Calculated properties

Cl2/α-Al2O3(0001) (clean surface) (coverage 0.73 per nm², reacted: split into Cl (on O) and Cl (on Al), 1 Cl-Cl bond opened) was studied in HSE06-D3//r2SCAN+rVV10 (remark: not checked against measurements; other products may be lower), where its ΔE_ads, reactive, from the gas phase (exothermic < 0) equals -0.98 eV.

Within rev-vdW-DF2, AlMe2(OiPr) adsorbed on bare Mo(110) (coverage 0.89 per nm², reacted: split into AlC4H10O (on Mo) and CH3 (on Mo), 1 Al-C bond opened) (remark: the same calculation in r2SCAN+rVV10 missed its lab check; counts from the monomer, though the vapour can be largely dimers; other products may be lower) is found to have a ΔE_ads, reactive, from the gas phase (exothermic < 0) of -2.97 eV.

butanal adsorbed on Si(100)-(2×1), with one OH and one H on each dimer, and every OH on the same side of the row (coverage 0.85 per nm², reacted: its O on 1 Si, 1 of its C on 1 Si, inserted into a surface bond, and in the surface 1 Si-Si bond opened) was studied in ωB97M-V//r2SCAN+rVV10 (remark: not checked against measurements; other products may be lower), where its ΔE_ads, reactive, from the gas phase (exothermic < 0) equals -1.99 eV.

Within ωB97M-V//r2SCAN+rVV10, Ge(100)-(2×1) with one OH and one H on each dimer (OH all on the same side of the row) and adsorbed SiCl4 (coverage 0.78 per nm², reacted: split into SiOHCl3 (with OH from the surface, unbound) and Cl (on Ge), 1 Si-Cl bond opened) (remark: not checked against measurements; other products may be lower) is found to have a ΔE_ads, reactive, from the gas phase (exothermic < 0) of -1.56 eV.

Within ωB97M-V//r2SCAN+rVV10, hexafluorobutadiene adsorbed on α-cristobalite SiO2(101) with 4.9 Si-CH3 per nm² (coverage 0.61 per nm², reacted: C5H3F6 (with CH3 from the surface, on Si)) (remark: not checked against measurements; other products may be lower) is found to have a ΔE_ads, reactive, from the gas phase (exothermic < 0) of -1.17 eV.

Within ωB97M-V//r2SCAN+rVV10, Ga(NMe2)3 adsorbed on bare β-Ga2O3(010) (coverage 0.73 per nm², reacted: split into GaC4H12N2 (on Ga and O) and C2H6N (on Ga), 1 Ga-N bond opened) (remark: not checked against measurements; counts from the monomer, though the vapour can be largely dimers; the surface is metastable, as it has a lower form; other products may be lower) is found to have a ΔE_ads, reactive, from the gas phase (exothermic < 0) of -5.17 eV.

clean C54-TiSi2(001) with adsorbed SnCl4 (coverage 0.64 per nm², reacted: split into SnCl2 (on Si and Ti) and 2 × Cl (on Ti), 2 Sn-Cl bonds opened) was studied in rev-vdW-DF2 (remark: not checked against measurements; the thin slab distorts; the surface is metastable, as it has a lower form; other products may be lower), where its ΔE_ads, reactive, from the gas phase (exothermic < 0) equals -6.73 eV.

HCl adsorbed on AlN(10-10), with one NH2 on each top Al and one H on each top N (coverage 1.08 per nm², reacted: split into Cl (unbound) and H (on N), 1 Cl-H bond opened) was studied in r2SCAN+rVV10 (remark: not checked against measurements; other products may be lower), where its ΔE_ads, reactive, from the gas phase (exothermic < 0) equals -1.53 eV.

SiCl4 adsorbed on bare monoclinic ZrO2(001) (coverage 0.93 per nm², reacted: split into SiCl3 (on O and Zr) and Cl (on Zr), 1 Si-Cl bond opened) was studied in HSE06-D3//r2SCAN+rVV10 (remark: not checked against measurements; the surface is metastable, as it has a lower form; other products may be lower), where its ΔE_ads, reactive, from the gas phase (exothermic < 0) equals -3.85 eV.

clean Si-Co-Si trilayer-terminated CoSi2(111) with adsorbed InCl3 (coverage 0.91 per nm², reacted: split into InCl2 (on Co and Si) and Cl (on Co and Si), 1 In-Cl bond opened) was studied in rev-vdW-DF2 (remark: not checked against measurements; counts from the monomer, though the vapour can be largely dimers; other products may be lower), where its ΔE_ads, reactive, from the gas phase (exothermic < 0) equals -2.51 eV.

hydroxylated monoclinic HfO2(-111) (2.3 terminal OH and 2.3 bridging OH per nm²) with adsorbed XeF2 (coverage 0.76 per nm², reacted: split into Xe (on Hf) and 2 × F (on Hf), 2 Xe-F bonds opened) was studied in RPBE-D3//r2SCAN+rVV10 (remark: not checked against measurements; other products may be lower), where its ΔE_ads, reactive, from the gas phase (exothermic < 0) equals -2.84 eV.

Within RPBE, adsorbed SiH4 on bare Pt(111) (coverage 0.94 per nm², reacted: split into SiH (on Pt) and 3 × H (on Pt), 3 Si-H bonds opened) (remark: the same calculation in r2SCAN+rVV10 missed its lab check) is found to have a ΔE_ads, reactive, from the gas phase (exothermic < 0) of -2.63 eV.

SiCl4 on F-terminated wurtzite ZnO(10-10), 11.9 F per nm² (coverage 0.75 per nm², reacted: split into SiCl3 (on O) and Cl (on Zn), 1 Si-Cl bond opened) was studied in rev-vdW-DF2//r2SCAN+rVV10 (remark: not checked against measurements; the surface is metastable, as it has a lower form; other products may be lower), where its ΔE_ads, reactive, from the gas phase (exothermic < 0) equals -1.04 eV.

Within rev-vdW-DF2, SF6 adsorbed on bare θ-TaN(0001), ending in Ta (coverage 1.12 per nm², reacted: split into SF (on Ta) and 5 × F (on Ta), 5 S-F bonds opened) (remark: the same calculation in r2SCAN+rVV10 missed its lab check; the surface is metastable, as it has a lower form; other products may be lower) is found to have a ΔE_ads, reactive, from the gas phase (exothermic < 0) of -16.74 eV.

TiCl4 on the rutile GeO2 (110) surface, bare (coverage 0.93 per nm², reacted: split into TiCl3 (on Ge and O) and Cl (on Ge), 1 Ti-Cl bond opened) was studied in rev-vdW-DF2//r2SCAN+rVV10 (remark: not checked against measurements; depends on the slab's thickness; other products may be lower), where its ΔE_ads, reactive, from the gas phase (exothermic < 0) equals -1.60 eV.

Within ωB97M-V//r2SCAN+rVV10, atomic N adsorbed on Si0.5Ge0.5(100)-(2×1), with one H on each dimer atom (coverage 0.82 per nm², reacted: NH (with H from the surface, on Si)) (remark: not checked against measurements; one random arrangement of the alloy; other products may be lower) is found to have a ΔE_ads, reactive, from the gas phase (exothermic < 0) of -4.58 eV.

Within RPBE-D3//r2SCAN+rVV10, SiH4 on the rutile SnO2 (110) surface, bare (coverage 0.78 per nm², reacted: split into SiH3 (on O) and H (on O), 1 Si-H bond opened) (remark: not checked against measurements; electrons probably enter the slab's conduction band, so it's sensitive to the cell and method; depends on the slab's thickness; other products may be lower) is found to have a ΔE_ads, reactive, from the gas phase (exothermic < 0) of -2.91 eV.

Within r2SCAN+rVV10, adsorbed SiH2Cl2 on bare Co(0001) (coverage 1.19 per nm², reacted: split into SiCl2 (on Co) and 2 × H (on Co), 2 Si-H bonds opened) (remark: this method missed its lab check) is found to have a ΔE_ads, reactive, from the gas phase (exothermic < 0) of -2.52 eV.

adsorbed Br2 on bare Ir(111) (coverage 0.98 per nm², reacted: split into 2 × Br (on Ir), 1 Br-Br bond opened) was studied in rev-vdW-DF2 (remark: the same calculation in r2SCAN+rVV10 missed its lab check), where its ΔE_ads, reactive, from the gas phase (exothermic < 0) equals -3.47 eV.

Br2 adsorbed on Ru(0001), with a quarter layer of O in hcp hollows (2×2) (coverage 0.99 per nm², reacted: split into 2 × Br (on Ru), 1 Br-Br bond opened) was studied in rev-vdW-DF2 (remark: not checked against measurements), where its ΔE_ads, reactive, from the gas phase (exothermic < 0) equals -3.88 eV.

atomic O adsorbed on GaAs(100)-(2×2), ending in As dimers with one H each (coverage 0.78 per nm², reacted: OH (with H from the surface, on As)) was studied in RPBE-D3//r2SCAN+rVV10 (remark: not checked against measurements; other products may be lower), where its ΔE_ads, reactive, from the gas phase (exothermic < 0) equals -4.88 eV.

the O2 adsorbate on an a-Si2N2O slab (areal densities in nm⁻²: NH2 = 1.7, OH = 3.4, NH = 3.4) (coverage 0.85 per nm², reacted: split into O (on N) and O (on Si), 1 O-O bond opened) was studied in r2SCAN+rVV10 (remark: not checked against measurements; one small patch, and a learned potential made the glass; the surface is metastable, as it has a lower form; other products may be lower), where its ΔE_ads, reactive, from the gas phase (exothermic < 0) equals -0.35 eV.

adsorbed MoO2Cl2 on bare Al(111) (coverage 0.91 per nm², reacted: split into MoCl (on Al), 2 × O (on Al) and Cl (on Al), 2 Mo-O and 1 Mo-Cl bonds opened) was studied in vdW-DF2 (remark: the same calculation in r2SCAN+rVV10 missed its lab check; other products may be lower), where its ΔE_ads, reactive, from the gas phase (exothermic < 0) equals -3.55 eV.

Within r2SCAN+rVV10, clean NiSi(010) with adsorbed WOCl4, face indexed in Pnma with b the shortest axis (coverage 0.89 per nm², reacted: split into WOCl3 (on Ni and Si) and Cl (on Si), 1 W-Cl bond opened) (remark: not checked against measurements; the thin slab distorts; the surface is metastable, as it has a lower form; other products may be lower) is found to have a ΔE_ads, reactive, from the gas phase (exothermic < 0) of -3.82 eV.